{"formula": "β-Si3N4", "case": "at 4 GPa, starting from the P63/m structure", "xc": "PBE+D3", "enthalpy relative to the I-43d structure [meV/atom]": -53.25}